DFT results

Compound; Space group; Method; Bulk modulus [GPa]
Ge2AsTe6; C2/c; r²SCAN+rVV10; 36
Sr2Ni10H; #65; r2SCAN meta-GGA; 126
La2Ni5B4; C2/m; r2SCAN meta-GGA; 147
AgBiOSe; #129; r2SCAN meta-GGA; 81
YIn3N4; #8; r2SCAN meta-GGA; 131
NiVTe2; Pmna; r²SCAN+rVV10; 37
Ca3IrSi3; #63; r2SCAN meta-GGA; 79
C6O2F4; P21/c; r²SCAN+D4; 12
Sb2As3Se9; #14; r²SCAN+rVV10; 14
Ti4Rh3; #148; r2SCAN meta-GGA; 190
La6Ga11TaO28; #5; r2SCAN meta-GGA; 138
WReCoB2; #44; r2SCAN meta-GGA; 370
ZrVAs; #62; r2SCAN meta-GGA; 141
ThCr2Si2-type YIr2Si2; -; r2SCAN meta-GGA; 188
NiRhGe; Pnma; r²SCAN+rVV10; 221
W2Fe3P; #194; r2SCAN meta-GGA; 241
AgHg2GaSe4; I-42m; r2SCAN meta-GGA; 53
G-phase MnAl12; -; r2SCAN meta-GGA; 82
KScGe2O6; C2/c; r2SCAN meta-GGA; 101
Ni3Rh5; #65; r2SCAN meta-GGA; 236
LiIr3; Imm2; r2SCAN meta-GGA; 267
ordered MgSe0.5S0.5; #160; r2SCAN meta-GGA; 54
YCu6In6; #71; r2SCAN meta-GGA; 98
Bi4Sb3Te; #164; r²SCAN+rVV10; 37
Sm2Mo2C3; #12; r2SCAN meta-GGA; 159
Ho2Mg; #63; r²SCAN+rVV10; 45
YCuIn; #189; r²SCAN+rVV10; 86
Sr2Pd2Cd; #71; r2SCAN meta-GGA; 55
CaCrTeO6; Cc; r²SCAN+U; 113
Ca3Pd2Bi3; #63; r2SCAN meta-GGA; 55
SrGa2O4; #62; r2SCAN meta-GGA; 174
CuMn4GaS8; #216; r2SCAN meta-GGA; 84